crystal  case  theory  remark  calculated band gap (counting any defect levels) [eV]
polar orthorhombic (Pca21) ZrO2 with Al on 6.25% of the cation sites, compensating vacancies on 1.56% of the O sites and uncompensated vacancies on 3.12% of the O sites  stress-free, one quasi-random Zr30Al2O61 cell  HSE06 on r²SCAN+rVV10 geometries  not checked against measurements  1.62
polar orthorhombic (Pca21) Hf0.5Zr0.5O2 with Sc on 6.25% of the cation sites and compensating vacancies on 1.56% of the O sites  clamped to the polar phase's (111) plane at -2% biaxial strain, in its own lowest orientation, one quasi-random Hf15Zr15Sc2O63 cell  LDA  not checked against measurements  3.43